With GGA-PBEsol, we obtain for CuPt-ordered Ga0.5Al0.5As (R3m) (under uniaxial strain of -4.5% in the [0001] direction) a lattice parameter a of 4.064 Å, a lattice parameter c of 18.81 Å, a density of 4.565 g/cm3, an average distance from each atom to its closest neighbor of 2.414 Å, a smallest first-neighbour distance of aluminum of 2.408 Å and a maximum distance from Al to its first-shell neighbors of 2.449 Å. With GGA-PBEsol, we obtain for Zr2PbSiO8 (I-4m2) a lattice parameter a of 6.770 Å, a lattice parameter c of 6.495 Å, a density of 6.088 g/cm3, an average distance from each atom to its closest neighbor of 1.880 Å, a smallest first-neighbour distance of silicon of 1.657 Å and a maximum distance from Si to its first-shell neighbors of 1.657 Å. With LDA, we obtain for PdAuSn8 (C222) (under uniaxial strain of +3% in the [010] direction) a lattice parameter a of 6.350 Å, a lattice parameter b of 11.79 Å, a lattice parameter c of 6.368 Å, a density of 8.732 g/cm3, an average distance from each atom to its closest neighbor of 2.780 Å and a smallest first-neighbour distance of palladium of 2.773 Å. With GGA-PBEsol, we obtain for NbFeCoSi (F-43m) a lattice parameter a of 5.801 Å, a density of 8.024 g/cm3, an average distance from each atom to its closest neighbor of 2.512 Å, a smallest first-neighbour distance of iron of 2.512 Å and a maximum distance from Fe to its first-shell neighbors of 2.512 Å. With GGA-PBE, we obtain for Cu2MnGaSe4 (I-4) (biaxial ε∥ = +0.8%, (001) plane) a lattice parameter a of 5.677 Å, a lattice parameter c of 11.25 Å, a density of 5.199 g/cm3, an average distance from each atom to its closest neighbor of 2.438 Å, a smallest first-neighbour distance of copper of 2.426 Å and a maximum distance from Cu to its first-shell neighbors of 2.433 Å. Calculations on Na3LiCrO4 (P-1) with PBE+U yield a lattice parameter a of 5.471 Å, a lattice parameter b of 5.674 Å and a lattice parameter c of 8.634 Å. With GGA-PBE, we obtain for ordered Ge0.5Si0.5O2 (Cmmm) (under uniaxial strain of +1% in the [100] direction) a lattice parameter a of 6.187 Å, a lattice parameter b of 6.210 Å, a lattice parameter c of 2.791 Å, a density of 5.101 g/cm3, an average distance from each atom to its closest neighbor of 1.829 Å and a smallest first-neighbour distance of oxygen of 1.805 Å. Calculations on Si2CGe (Cm) with r²SCAN yield a lattice parameter a of 11.44 Å, a lattice parameter b of 3.435 Å, a lattice parameter c of 6.163 Å, a density of 3.919 g/cm3, an average distance from each atom to its closest neighbor of 2.028 Å and a β (conventional cell) of 99.68 °.